{"compound": "Y6Ge2BiTe3", "space_group": "No. 12", "method": "r2SCAN+rVV10", "yttrium 4d density of states at the Fermi energy per eV per yttrium atom": 0.33, "germanium 4s density of states at the Fermi energy per eV per germanium atom": 0.001, "germanium 4p density of states at the Fermi energy per eV per germanium atom": 0.061, "bismuth 6s density of states at the Fermi energy per eV per bismuth atom": 0.001, "bismuth 6p density of states at the Fermi energy per eV per bismuth atom": 0.068, "tellurium 5s density of states at the Fermi energy per eV per tellurium atom": 0.001}
{"compound": "Zr4AlC2", "space_group": "No. 63", "method": "r2SCAN", "zirconium 4d density of states at the Fermi energy per eV per zirconium atom": 0.63, "aluminum 3p density of states at the Fermi energy per eV per aluminum atom": 0.20, "carbon 2p density of states at the Fermi energy per eV per carbon atom": 0.11}
{"compound": "PrRh4B4", "space_group": "No. 137", "method": "r2SCAN", "praseodymium 5d density of states at the Fermi energy per eV per praseodymium atom": 0.55, "rhodium 4d density of states at the Fermi energy per eV per rhodium atom": 0.60, "boron 2p density of states at the Fermi energy per eV per boron atom": 0.31}
{"compound": "ordered NiGe0.75Si0.25", "space_group": "No. 11", "method": "r2SCAN", "nickel 3d density of states at the Fermi energy per eV per nickel atom": 0.28, "germanium 4s density of states at the Fermi energy per eV per germanium atom": 0.053, "germanium 4p density of states at the Fermi energy per eV per germanium atom": 0.19, "silicon 3p density of states at the Fermi energy per eV per silicon atom": 0.18}